Within DFT-r2SCAN, cubic AlCaO6SrV in F-43m is found to have a magnetic moment of 0.00 μB per atom.
CaSi2B2O8 in P-1 was studied in DFT-r2SCAN, where its magnetic moment equals 0.00 μB per atom.
delafossite AgO2Rh was studied in DFT-PBEsol, where its magnetic moment equals 0.00 μB per atom.
PaC in Fm-3m was studied in r2SCAN+rVV10, where its magnetic moment equals 0.00 μB per atom.
Within DFT-r2SCAN, trigonal barium perrhenate in P31m is found to have a magnetic moment of 0.00 μB per atom.
hexagonal Ag2Ba in P6/mmm was studied in r2SCAN+rVV10, where its magnetic moment equals 0.00 μB per atom.
orthorhombic aluminum arsenate in Cmmm was studied in DFT-r2SCAN, where its magnetic moment equals 0.00 μB per atom.
monoclinic AgAuSe3Si in Cc was studied in r2SCAN+rVV10, where its magnetic moment equals 0.00 μB per atom.
hexagonal zirconium diiodide in P63/mmc was studied in r2SCAN+rVV10, where its magnetic moment equals 0.00 μB per atom.
tetragonal NNb2Sc2 in P4/nmm was studied in DFT-r2SCAN, where its magnetic moment equals 0.00 μB per atom.
hexagonal boron antimonide in P63mc was studied in DFT-r2SCAN, where its magnetic moment equals 0.00 μB per atom.
Within DFT-r2SCAN, rhombohedral GeMg4S5 in R-3m is found to have a magnetic moment of 0.00 μB per atom.
monoclinic BHN in Cm was studied in r2SCAN+rVV10, where its magnetic moment equals 0.00 μB per atom.
Within DFT-r2SCAN, La3In2Ga3O12 in Ia-3d is found to have a magnetic moment of 0.00 μB per atom.
Within DFT-r2SCAN, monoclinic MoNb3TiV7 in Cm is found to have a magnetic moment of 0.00 μB per atom.
Within DFT-r2SCAN, rhombohedral Re5Ti2W in R-3m is found to have a magnetic moment of 0.00 μB per atom.
Within r2SCAN+rVV10, cubic Ge4Re3Te3 in Im-3m is found to have a magnetic moment of 0.00 μB per atom.
Within DFT-r2SCAN, rhombohedral O2PbTl2 in R-3m is found to have a magnetic moment of 0.00 μB per atom.
Within DFT-r2SCAN, Ta3SiN4 in Pm-3m is found to have a magnetic moment of 0.00 μB per atom.
Co3B in Pnma was studied in DFT-r2SCAN, where its magnetic moment equals 1.06 μB per atom. As measured, Co3B (Pnma) has a saturation moment per atom of 0.84 μB (Fe3C type, bulk magnetic measurements).
Within r2SCANh, orthorhombic bismuth oxide in Pnma is found to have a magnetic moment of 0.00 μB per atom.
CsKHfO3 in Pnma was studied in DFT-r2SCAN, where its magnetic moment equals 0.00 μB per atom.
Within DFT-HSE06, tetragonal zinc silicon arsenide in P-4m2 is found to have a magnetic moment of 0.00 μB per atom.
Within DFT-r2SCAN, tetragonal GeSi3W2 in P4mm is found to have a magnetic moment of 0.00 μB per atom.
trigonal AsP2Ru3Ti3 in P3 was studied in DFT-r2SCAN, where its magnetic moment equals 0.00 μB per atom.
Within DFT-r2SCAN, rhombohedral NiO2Pt in R-3m is found to have a magnetic moment of 0.26 μB per atom.
Within r2SCAN+U+rVV10, monoclinic Cs2F6MnO6Ta2Zr in C2/m (remark: the magnetic order is undecided) is found to have a magnetic moment of 0.00 μB per atom.
tetragonal CsO3Te in I4mm was studied in DFT-r2SCAN, where its magnetic moment equals 0.00 μB per atom.
orthorhombic AgCsSiTe3 in P2221 was studied in DFT-r2SCAN, where its magnetic moment equals 0.00 μB per atom.
cubic boron nitride in F-43m was studied in r2SCANh, where its magnetic moment equals 0.00 μB per atom.
tetragonal Be3Br2I4 in I-42d was studied in HSE06+D3, where its magnetic moment equals 0.00 μB per atom.
cubic AlNi2O4 in Fd-3m was studied in DFT-r2SCAN (remark: the magnetic order is undecided), where its magnetic moment equals 0.43 μB per atom.